With BEEF-vdW, we obtain for Ta8Ru3Cd (P4/mmm) a density of states N(E) averaged over approximately E_F ± 0.4 eV of 0.875 states/eV per atom.
Calculations on Pt2PdSe6 (platinum palladium selenide) (P-31m) (P-31m atomic arrangement with 33% mixed pairs) with LDA yield a density of states N(E) averaged over approximately E_F ± 0.4 eV of 0.343 states/eV per atom.